Task: estimate the PET-MAD-S 1.6 (machine-learned potential) result for Ta2PtCu3 (R-3m).
Answer: C44 97.67 GPa, Poisson's ratio (Hill) 0.310, longitudinal sound velocity vl (polycrystalline) 4.720 km s⁻¹, polycrystalline transverse sound velocity 2.476 km s⁻¹ and Debye temperature from elastic constants 340.8 K